DFT results

Crystal, Symmetry, Functional, Longest distance from O to its first shell of neighbours [Å]
W₃S₈O, Cmmm, r2SCAN, 2.211